When Ni2AlO4 (space group I41/amd) is calculated with DFT (PBE) (remark: not the ground state; doubtful), the DOS near EF (about ±0.4 eV) is 0.473 states/eV per atom.

We ran DFT (PBE) on Cu substituting for Au in Nb3Au (space group Pm-3n) (1 in 8) and found that its DOS near EF (about ±0.4 eV) is 1.157 states/eV per atom.

We ran LAK on LaPd2Ge2 (space group I4/mmm) and found that its DOS near EF (about ±0.4 eV) is 0.514 states/eV per atom.

We ran DFT (PBEsol) on Si substituting for B (site 1 of 2) in GaBSb2 (space group P3m1) (1 in 18) and found that its DOS near EF (about ±0.4 eV) is 0.130 states/eV per atom.

We ran r2SCAN meta-GGA on an antimony dopant on a silicon site (SbSi) (site 5 of 5) in Si4C (space group I-4m2) (12.5% Sb) and found that its DOS near EF (about ±0.4 eV) is 0.187 states/eV per atom.

When an antimony dopant on a lead site (SbPb) in PbGe11 (space group P3m1) (1 in 4) is calculated with optB86b-vdW, the DOS near EF (about ±0.4 eV) is 0.149 states/eV per atom.

We ran DFT (PBEsol) on a neutral hydrogen interstitial (H_i) in rhombohedral molybdenum diboride (24-atom cell) and found that its DOS near EF (about ±0.4 eV) is 0.264 states/eV per atom.

When a vanadium dopant on a tantalum site in TaNb2WRu2 (space group P4mm) (1 in 4) is calculated with r2SCAN meta-GGA, the DOS near EF (about ±0.4 eV) is 0.876 states/eV per atom.